Computed values

[r²SCAN] WMnB2 (Amm2): net magnetic moment = 0.00 μB/atom
[r²SCAN+rVV10] PtSnS4 (R-3m): net magnetic moment = 0.00 μB/atom
[r²SCAN] DyCu2Ga3 (P6/mmm) (remark: 4f moments left out): net magnetic moment = 0.00 μB/atom
[r²SCAN] Sr2AuScO4 (Imma): net magnetic moment = 0.00 μB/atom
[r²SCAN+rVV10] Cs2(NO3)(N3) (R3m): net magnetic moment = 0.00 μB/atom
[r²SCAN] Pd2Au3 (C2/m): net magnetic moment = 0.00 μB/atom
[r²SCAN] YSb3S6 (Pmn21): net magnetic moment = 0.00 μB/atom
[HSE06] indium thiobromide (InSBr) (Pmmn): net magnetic moment = 0.00 μB/atom
[r²SCAN+rVV10] YBe2(BO3)2(OH) (C2): net magnetic moment = 0.00 μB/atom
[r²SCAN] V3N (C2221): net magnetic moment = 0.00 μB/atom
[HSE06] lead(II) titanate (PbTiO3) (Cmc21): net magnetic moment = 0.00 μB/atom
[r²SCAN+rVV10] PdSiSe (P213): net magnetic moment = 0.00 μB/atom
[r²SCAN] scandium monosilicide (ScSi) (Pnma): net magnetic moment = 0.00 μB/atom
[r²SCAN] Ti4V4Fe15Si9 (R3m): net magnetic moment = 0.00 μB/atom
[r²SCAN+rVV10] Sr6BiS2ClF10 (I4mm): net magnetic moment = 0.00 μB/atom
[r²SCAN+U] Mg3TiO4 (I4/mmm): net magnetic moment = 0.00 μB/atom
[r²SCAN] Mg2NiBeGe2 (P-4m2): net magnetic moment = 0.00 μB/atom
[r²SCAN+U] Cs2MoO3 (Cmcm): net magnetic moment = 0.00 μB/atom
[r²SCAN] Be4B6O13 (I-43m): net magnetic moment = 0.00 μB/atom
[r²SCAN+U] Cu3O4 (Cmmm): net magnetic moment = 0.14 μB/atom
[HSEsol] InAlTe2 (P63mc): net magnetic moment = 0.00 μB/atom
[r²SCAN] antiperovskite Ni3ZnC: net magnetic moment = 0.00 μB/atom
[r²SCAN+rVV10] FeSeS (P213): net magnetic moment = 0.00 μB/atom
[r²SCAN] Cs7Pb7O9(BO3) (R3): net magnetic moment = 0.00 μB/atom